Computed values

compound & case & method & remark & result \\
\hline
TiN(100) slab, initially bare, with F surface coverage of 1.4 atoms per square nanometre & lateral cell area of 0.71 nm² & r2SCAN+rVV10 & - & number of broken back bonds in the cell 0.0 \\
(2×2) phase of fcc-site O on Ir(111) at 1/4 ML coverage & Si atom (in C6H19N3Si; bonded to 3 N, and to O of the surface) of reacted SiH(NMe2)3 (rearranged), adsorbed at a surface density of 0.98 × 10¹⁴ per cm² & r2SCAN+rVV10 & other products may be lower & shortest bond length Si-N 1.70 Å; longest bond length Si-N 1.87 Å; bond length Si-O (to the surface) 1.57 Å; height above the adsorbate-free surface's top heavy atom 1.8 Å \\
gas-phase reaction ZrCp(NMe2)3 + H2O → Zr(NMe2)3(OH) + CpH & - & PBE0-D3(BJ) & not checked against measurements & reaction enthalpy at 298 K 27.7 kJ/mol; reaction entropy at 298 K and 1 bar 66 J/(mol K) \\
the gas-phase reaction HfCpCl3 + Si(NH2)(OSiH3)3 → Hf(NH2)Cl3 + Si(OSiH3)3(cyclo[CHCHCHCHCH]) & second reactant: a molecular model of an amino group on oxide; surface modeled: silicon oxynitride & PW6B95-D3(BJ)//ωB97X-D3(BJ) & not checked against measurements & reaction enthalpy at 298 K 139.2 kJ/mol \\
amorphous indium gallium zinc oxide with an atomic ratio of In:Ga:Zn = 3:1:2 & O atom (neighbours Ga at 1.81 Å (which has 5 O), Zn at 2.01 Å (4 O), In at 2.09 Å (6 O), In at 2.48 Å (6 O)), defect-free quenched configuration #2, spectral broadening 1 eV, measured ZnO peak used as the energy calibration standard & r2SCAN with half a core hole & such values missed their lab check; a learned potential made the glass & onset of the O K-edge absorption (where the cross-section reaches 0.25 Mb) 532.11 eV; centroid of the O K-edge absorption (over 528 to 548 eV) 539.23 eV; peak energy of the O K-edge absorption (1st of 4 peaks) 536.4 eV; peak energy of the O K-edge absorption (2nd of 4 peaks) 539.3 eV; peak energy of the O K-edge absorption (3rd of 4 peaks) 541.7 eV; peak energy of the O K-edge absorption (4th of 4 peaks) 544.4 eV \\
anatase TiO2 co-doped with 1 Al and 1 P on Ti sites per 8 formula units & minimum-energy configuration among those examined, at zero applied stress & DFT (LDA) & the same calculation in r2SCAN+rVV10 missed its lab check; these methods wrongly put other TiO2 phases below rutile & energy relative to the rutile phase -14.5 meV per formula unit \\
the aqueous cleavage of the Si-O bond of SiF3-OPO(OH)2 (a cluster model of phosphosilicate glass) by acid hydrolysis with H3O⁺ & 3 further explicit waters, etchant at 1 mol/L, associative path & LC-ωPBE-D3(BJ)/SMD//B3LYP-D4 & this method missed its lab check; in ωB97M-V/SMD it lies below a neighboring minimum, so is no barrier from that side; probably too high, as the hydronium must stay beside the bond & Gibbs energy of the second transition state relative to the separated reactants (2 H transfers, 25 °C) 6.5 kJ/mol \\
reaction MoCpCl* → Mo(Cp)* + Cl* on Mo(110) & - & RPBE//rev-vdW-DF2 & - & activation barrier from the adsorbed reactant 0.43 eV \\
the gas-phase reaction PbF → Pb + F & - & a collision-limit estimate on CCSD(T)//PBE0-D3(BJ) & not checked against measurements; spin-orbit coupling is treated only roughly & log10 of an upper bound on the high-pressure rate constant in s⁻¹ (200 °C) -27.9; log10 of an upper bound on the high-pressure rate constant in s⁻¹ (300 °C) -20.6; log10 of an upper bound on the high-pressure rate constant in s⁻¹ (400 °C) -15.4 \\
interstitial H in amorphous In-Ga-Zn oxide (In:Ga:Zn = 4:1:1) & 174-atom sample no. 5, Fermi level at the conduction band minimum, against ½H2 & DFT (r2SCAN) & a learned potential made the glass; not checked against measurements; the trap may ionise in a larger cell; includes a lasting rearrangement of the glass & formation energy at the most stable site (charge -1, as a hydroxyl beside two trapped electrons) 0.49 eV \\
an isolated pair of neutral V and La atoms & lowest electronic state found, head-on collision, by centre-of-mass energy & scalar-relativistic CCSD(T) & not checked against measurements & distance of closest approach (at 10 eV) 1.572 Å; distance of closest approach (at 30 eV) 1.362 Å; distance of closest approach (at 100 eV) 1.095 Å; distance of closest approach (at 300 eV) 0.859 Å; distance of closest approach (at 1000 eV) 0.613 Å; distance of closest approach (at 3000 eV) 0.4387 Å \\
gas-phase reaction Ir(MeCp)(cod) + NH3 → Ir(NH2)(cod) + MeCpH & cod: 1,5-cyclooctadiene & CCSD(T)//ωB97M-V & not checked against measurements; the saddle lies below the separated products; the barrier from the reactants' complex may be much higher & activation enthalpy at 298 K (one step, from separated reactants) 140.7 kJ/mol \\